Calculated properties

Within r²SCAN+D3(BJ), orthorhombic VSc3O4Br4 (Fmm2) is found to have a lattice constant a of 7.038 Å, a lattice constant b of 7.774 Å, a lattice constant c of 17.21 Å, a density of 4.018 g/cm³, a mean distance to the nearest neighbour of 2.217 Å and a shortest distance from V to its first shell of neighbours of 1.986 Å.